{"formula": "PbBrCl", "sg": "Pnma", "xc": "r2SCAN and r2SCAN+rVV10", "static dielectric constant": 46}
{"formula": "AgMg2WO6", "sg": "P1", "xc": "r²SCAN", "mean phonon frequency (Ag) [cm-1]": 137, "mean phonon frequency (Mg) [cm-1]": 304, "mean phonon frequency (W) [cm-1]": 177, "mean phonon frequency (O) [cm-1]": 437}